## tungsten oxytetrachloride [I4], holes
r2SCAN + SOC results
remark: The holes are so heavy that they may hop rather than move in bands, which the calculation assumes
900 K Seebeck coefficient when doped to 1e+18 carriers per cubic centimeter: 894 μV K⁻¹
900 K Seebeck coefficient when doped to 1e+19 carriers per cubic centimeter: 696 μV K⁻¹
900 K Seebeck coefficient when doped to 1e+20 carriers per cubic centimeter: 498 μV K⁻¹
900 K Seebeck coefficient when doped to 1e+21 carriers per cubic centimeter: 301 μV K⁻¹

## KZnPO4 [Pna21], electrons
r2SCAN + SOC results
900 K Seebeck coefficient when doped to 1e+18 carriers per cubic centimeter: -548 μV K⁻¹
900 K Seebeck coefficient when doped to 1e+19 carriers per cubic centimeter: -351 μV K⁻¹
900 K Seebeck coefficient when doped to 1e+20 carriers per cubic centimeter: -167 μV K⁻¹

## BiCuW₂O₈ [P1̄], holes
HSE06 + SOC results
900 K Seebeck coefficient when doped to 1e+18 carriers per cubic centimeter: 779 μV K⁻¹
900 K Seebeck coefficient when doped to 1e+19 carriers per cubic centimeter: 580 μV K⁻¹
900 K Seebeck coefficient when doped to 1e+20 carriers per cubic centimeter: 382 μV K⁻¹
900 K Seebeck coefficient when doped to 1e+21 carriers per cubic centimeter: 181 μV K⁻¹

## Mg₆PdO₈ [Fm3̄m], electrons as charge carriers
r2SCAN + SOC results
900 K Seebeck coefficient when doped to 1e+18 carriers per cubic centimeter: -711 μV K⁻¹
900 K Seebeck coefficient when doped to 1e+19 carriers per cubic centimeter: -513 μV K⁻¹
900 K Seebeck coefficient when doped to 1e+20 carriers per cubic centimeter: -316 μV K⁻¹
900 K Seebeck coefficient when doped to 1e+21 carriers per cubic centimeter: -135 μV K⁻¹

## MgSb2F12 [P-1], electrons
r2SCAN + SOC results
900 K Seebeck coefficient when doped to 1e+18 carriers per cubic centimeter: -608 μV K⁻¹
900 K Seebeck coefficient when doped to 1e+19 carriers per cubic centimeter: -411 μV K⁻¹
900 K Seebeck coefficient when doped to 1e+20 carriers per cubic centimeter: -220 μV K⁻¹
900 K Seebeck coefficient when doped to 1e+21 carriers per cubic centimeter: -68 μV K⁻¹

## LiSi2N3 [Cmc21], electrons
r2SCAN + SOC results
900 K Seebeck coefficient when doped to 1e+18 carriers per cubic centimeter: -775 μV K⁻¹
900 K Seebeck coefficient when doped to 1e+19 carriers per cubic centimeter: -577 μV K⁻¹
900 K Seebeck coefficient when doped to 1e+20 carriers per cubic centimeter: -382 μV K⁻¹
900 K Seebeck coefficient when doped to 1e+21 carriers per cubic centimeter: -201 μV K⁻¹

## CaAlSiN3 [P21], holes
r2SCAN + SOC results
900 K Seebeck coefficient when doped to 1e+18 carriers per cubic centimeter: 776 μV K⁻¹
900 K Seebeck coefficient when doped to 1e+19 carriers per cubic centimeter: 577 μV K⁻¹
900 K Seebeck coefficient when doped to 1e+20 carriers per cubic centimeter: 380 μV K⁻¹
900 K Seebeck coefficient when doped to 1e+21 carriers per cubic centimeter: 190 μV K⁻¹

## SiAs₂Te₄ [R3̄m], electrons as charge carriers
r2SCAN + SOC results
remark: The undoped crystal's own electrons and holes change the coefficient by 10 μV/K or more up to 10²⁰ per cm³ at 300 K, up to 10²⁰ at 600 K and up to 10²¹ at 900 K, and the second set's often at heavier doping and lower temperature too. Those values hang on the overlap, and on giving electrons and holes the same relaxation time. r2SCAN can close a real gap. HSE06 gives these bands a gap of 0.02 eV
900 K Seebeck coefficient when doped to 1e+18 carriers per cubic centimeter: -22 μV K⁻¹
900 K Seebeck coefficient when doped to 1e+19 carriers per cubic centimeter: -26 μV K⁻¹
900 K Seebeck coefficient when doped to 1e+20 carriers per cubic centimeter: -61 μV K⁻¹
900 K Seebeck coefficient when doped to 1e+21 carriers per cubic centimeter: -130 μV K⁻¹